crystal, case, method, remark, result
non-crystalline In–Ga–Zn oxide with [In]:[Ga]:[Zn] = 1:4:1, "O atom (bonded to 2 In and 2 Ga; 3.65 Å from the defect) at interstitial H (charge +1; as a hydroxyl; nearest metals Ga at 2.4 Å, Ga at 2.4 Å, Ga at 2.7 Å, In at 3.1 Å and Ga at 3.1 Å)", r²SCAN, "not checked against measurements; a learned potential made the glass; without the cell's charged background, about 0.2 eV higher per unit of positive charge; with the core hole its sign may differ", initial-state ΔBE(O 1s) vs. the O mean in the defect-free film 0.21 eV; initial-state ΔBE(O 1s) vs. the same atom without the defect 0.58 eV
H-terminated Si(100)-(2×1) (initially one H per dimer atom) with 0.8 H atoms per nm² replaced by I, "recoil ejection of SiI from the surface, kick along the outward normal to the group SiI as a whole, which has 3 Si-Si bonds to the surface and whose Si lies 2.29 Å below the highest atom, 1.18 nm² cell at 0 K, one trajectory after a recoil of 33.0 eV", r2SCAN molecular dynamics, -, change in SiI height from 0 to 60.8 fs 3.56 angstrom; change in SiI height from 0 to 70.02 fs 4.06 angstrom; change in SiI height from 0 to 79.38 fs 4.56 angstrom
A-type lanthanum sesquioxide, "missing oxygen atom next to strontium incorporated on the lanthanum sublattice (VO–SrLa), charge 0, spin 1/2, on the O site with 6 La at a mean 2.73 Å, about Cs symmetry, nucleus: La with 7 O at 2.36 to 2.72 Å, 6.18 Å from the atom with the most spin", r2SCAN on HSE06 geometries, -, net unpaired spin inside the atomic Voronoi polyhedron 0.001 electrons
wurtzite ZnO with Ca on 25% of the cation sites, "(0001) film at -2% biaxial strain, one quasi-random Zn36Ca12O48 cell, uniform polarization reversal through the layered hexagonal structure", HSE06 on r2SCAN+rVV10 geometries, not checked against measurements, barrier height for polarization switching 278.5 meV per formula unit